Calculated properties

rutile HfO2 (space group P42/mnm) by PBEsol -> harmonic mean of the directional hole effective masses 1.942 m_0
Zn3S2Se (space group I-4m2), -0.5% biaxial strain in the (001) plane by PBEsol -> harmonic mean of the directional hole effective masses 0.315 m_0, strain-induced change in total energy 0.401 meV atom⁻¹, average in-plane normal stress (+ tensile, − compressive) -0.432 GPa